TiN(001)/a-HfO2/TiN(001) stack with 5.2 excess O nm⁻² and an interstitial H, 6.1 Å from the electrode's outer plane at interface 1, in the amorphous HfO2, 8.6×10¹³ per cm² by LAK (remark: one site in one model; includes a wider rearrangement of the stack; only one void was searched; not checked against measurements) -> ΔEf at the gate-electrode Fermi level, H2 molecules as reference -0.20 eV